The (100) surface plane of barium zinc oxide (BaZnO2) (space group Pnma, no. 62) (thickness t = 11.9 Å) was studied in HISS+SOC, where its E_vac − E_VBM equals 4.2 eV.
Hg2 Mg1 Te3(100) (space group Imm2, no. 44) (thickness t = 9.2 Å) was studied in TASK, where its E_vac − E_VBM equals 5.5 eV.
An Au_In[0] center in Au4 In1 Sr1 Zn1 (space group I-4m2, no. 119) (28-atom simulation cell) was studied in DFT (r2SCAN), where its density of states within about 0.4 eV of the Fermi energy equals 0.311 states/eV per atom.
orthorhombic tricopper germanide(001) (thickness t = 13.5 Å) was studied in hybrid DFT (HSE06) (remark: doubtful), where its work function Φ equals 4.5 eV. When Cu3Ge (ε1 (orthorhombic), Pmmn) is measured, the work function is 4.47 eV (film, epitaxial on c-plane sapphire, twinned, average over surface, KPFM).
Within r2SCAN+D3(BJ)-ATM+SOC, a neutral C interstitial in W3MoCu2Al10 (space group P4/mmm) (32-atom cell, from the pure elements) is found to have a formation energy E_f of 1.2 eV.
Sc substituting for Ta (site 2 of 3) in ZrTaC2 (space group P3m1) (1 in 9) was studied in DFT (PBEsol), where its energy of substitution equals -0.3 eV.
Within PET-OMAD-S (machine-learned potential), Cu2 Ta3 (space group I4/mmm, no. 139) is found to have a K0 of 178 GPa.
The (110) surface of Ba2SrCa (space group P4mm) (16.9 Å film) was studied in r2SCAN+D3(BJ)-ATM+SOC, where its work function Φ equals 2.6 eV.
Ge2 Mg3 (space group P4/mbm, no. 127) was studied in DFT (PBEsol), where its formation energy per atom equals -0.2 eV/atom.
Within hybrid DFT (HSE06), In substituting for Bi (11-fold site) in a sheet of CuBi (1 in 16) is found to have an energy of substitution of 0.1 eV.
In6Ga2TeSe7 (space group Cm) was studied in TM (remark: doubtful: it includes the strain energy of another functional's geometry), where its formation energy per atom equals -0.5 eV/atom.
Within DFT (PBEsol), orthorhombic perovskite YGaO3(100) (thickness t = 8.3 Å) is found to have an electron affinity of 3.5 eV.
Within EAM (force field), Fe1 Pt4(100) (space group I4/m, no. 87) (thickness t = 9.2 Å) is found to have a surface energy per unit area of 2.9 J/m².
The (11-20) surface of CoOsF6 (space group R-3) (10.4 Å film) was studied in r2SCAN+rVV10, where its highest spin magnetic moment among all atomic sites equals 2.701 Bohr magnetons.
Within DFT (r2SCAN), a Pd_Cu[0] center (site 3 of 7) in Cu13 Pd3 (space group Amm2, no. 38) (32-atom supercell, Pd-rich conditions) is found to have a formation energy E_f of -0.1 eV.
A Li_i[0] center in Ba3 Mn2 O9 W1 (space group P-3m1, no. 164) (30-atom simulation cell) was studied in DFT (PBEsol) (remark: doubtful: the moment doesn't fit the electron count, so bands are partly filled on this k-mesh), where its total magnetic moment per cell equals 15.27 Bohr magnetons and its highest spin magnetic moment among all atomic sites equals 3.402 Bohr magnetons.
Within DFT (PBEsol), a Te_Br center in Br1 Cl2 Rb1 (space group R-3m, no. 166) (1 out of 12) is found to have a calculated max. energy gap near EF of 1.102 eV and a calculated highest occupied to lowest unoccupied eigenvalue gap of 0.000 eV.
A neutral Zr vacancy (7-fold site) in Zr5AlSn3 (space group P63/mcm) (36-atom cell, from the pure elements) was studied in DFT (PBEsol), where its formation energy E_f equals 2.5 eV.
Within hybrid DFT (HSE06), a (110) film of W2PtPd3 (about 9 Å thick (on the ordered crystal's own axes), with Ni for the outermost Pd) is found to have a work function Φ of 5.1 eV.
La1 O6 Rh2 (space group P-31m, no. 162) was studied in SOGGA, where its net magnetic moment μ equals 0.3 Bohr magnetons per atom.
Within r2SCAN+D3(BJ), a sheet of Hf2ZrS2Se4 (space group C2/m) (1 layer) is found to have a hole eff. mass (directional harmonic avg.) of 0.214 m_0.
Within PBEsol+DMFT, a P_O center (site 1 of 5) in CoC14N2H18O5 (space group Pm, no. 6) (1 out of 5) is found to have a largest long-lived d-shell local moment in the paramagnetic state of 2.222 Bohr magnetons and a maximum short-time (τ = 0) d-shell moment of 2.395 Bohr magnetons.
Within DFT (PBEsol), Np1 Pt1 (space group Cmcm, no. 63) is found to have a V/N of 21 A^3/atom.
Au2 Pb3 Sn1 Sr3 (space group Cm, no. 8) was studied in SOGGA, where its formation energy per atom equals -0.5 eV/atom.
Ir1 Mg1 Pt1 Zn1 (space group F-43m, no. 216) was studied in BLYP, where its density of states within about 0.4 eV of the Fermi energy equals 0.292 states/eV per atom.
Within MS0, Fe substituting for Ir in SrIr2O6 (space group P-31m) (1 in 6) is found to have a density of states within about 0.4 eV of the Fermi energy of 0.463 states/eV per atom, a DOS spin polarization near EF of -9.52 %, a total magnetic moment per cell of 5.041 Bohr magnetons and a highest spin magnetic moment among all atomic sites of 1.565 Bohr magnetons.
The (110) surface of Ba2FeBiO6 (space group Fm-3m) (8.7 Å film) was studied in hybrid DFT (HSE06) (remark: not the ground state), where its calculated E_gap equals 1.8 eV.
A V_C[0] center (3-fold site) in C4 Cu1 K3 N4 (space group R3c, no. 161) (48-atom simulation cell) was studied in DFT (PBEsol), where its average outward displacement of the defect's nearest neighbors equals -0.747 angstrom and its maximum displacement of a host atom from its unrelaxed position equals 0.757 angstrom.
In substituting for Ir (13-fold site) in Ir3Si (space group I4/mcm) (1 in 24) was studied in DFT (r2SCAN), where its unit-cell parameter a equals 5.274 angstrom, its cell parameter along the c axis equals 7.999 angstrom, its average bond length at the dopant site (13 nearest neighbors) equals 2.795 angstrom and its change in average atomic volume equals 1.395 %.
In3 La4 Mg1 (space group R-3m, no. 166) was studied in vdW-DF-cx, where its density of states within about 0.4 eV of the Fermi energy equals 0.867 states/eV per atom.
A Rh_Ge[0] center (site 1 of 2) in ordered Ba0.5Ca0.5RhGe (space group P4mm, no. 99) (24-atom simulation cell) was studied in EV93, where its density of states within about 0.4 eV of the Fermi energy equals 0.519 states/eV per atom.
Within DFT (r2SCAN), a V_Zn[0] center (next to 1 Pt and 2 Zn) in Pt1 Y2 Zn3 (space group Pmm2, no. 25) (24-atom supercell, elemental reference states) is found to have a formation energy E_f of 1.6 eV.